Simulation summary

Task: estimate the r²SCAN with a full core hole result for an O atom (of a hydroxyl; neighbours In at 2.21 Å (which has 6 O), In at 2.21 Å (5 O), In at 2.21 Å (6 O); H at 0.999 Å; 1.0 Å from the defect) at interstitial H (charge +1; as a hydroxyl; nearest metals Ga at 2.4 Å, In at 2.6 Å, In at 2.6 Å, Zn at 2.7 Å and In at 2.8 Å) in amorphous In-Ga-Zn oxide (In:Ga:Zn = 3:1:2) (1 eV broadening, energy scale calibrated to ZnO's measured peak) (remark: such values missed their lab check; a learned potential made the glass).
Answer: photon energy at which the O K-edge absorption cross section first reaches 0.25 Mb 533.26 eV, O K-edge absorption centroid position in the 528–548 eV window 539.51 eV, O K-edge XANES peak energy (peak 1 of 2) 535.2 eV and energy of the 2nd of 2 peaks in the O K-edge XANES 539.5 eV

Q: What does PBE0-D3(BJ)//ωB97X-D3(BJ) give for the gas-phase dissociative electron attachment e⁻ + Hf(NH2)4 → Hf(NH2)3 + NH2⁻ (remark: not checked against measurements)?
A: The thermochemical threshold at 0 K is 3.87 eV.

Q: What does rev-vdW-DF2 on r²SCAN+rVV10 geometries give for one triplet O2 molecule in Si₃₂P₄O₇₄ supercell representing PSG with Si/P = 8 (at one cell's lowest site, centred 3.27 Å from the nearest atom of the undisturbed glass, closest contact O to O 3.20 Å) (remark: not checked against measurements; the glass is a bond-switching model; the search can miss sites where the gas takes an electron or reacts)?
A: The energy of solution from the gas phase (negative if energetically favourable) is -0.27 eV.

Q: What does transition-state theory on r²SCAN+rVV10 give for the reaction Si-O + HBr → Si-Br + H-O of one molecule with one Si-O bond in SiO₂ (amorphous) (at one 1.62 Å bond picked as typical, with the attacked Si bonded to 4 O, and the leaving O to 2 Si at an angle of 128° to the bond) (remark: not checked against measurements; a learned potential made the glass; rough, as the saddle's unstable mode wasn't resolved; no tunnelling or back reaction)?
A: The log10 of the frequency factor in s⁻¹ at 900 °C, zero-point term included is 12.3.